DFT results

At the rev-vdW-DF2 level, a substitutional Ge atom in the top layer of W(100) (remark: this method missed its lab check on pure metals) shows a substitution energy (Ge taken from solid Ge, W returned to solid W) of -1.68 eV and a segregation energy (from the like site 4.6 Å deep, negative if this site is favored) of -3.18 eV.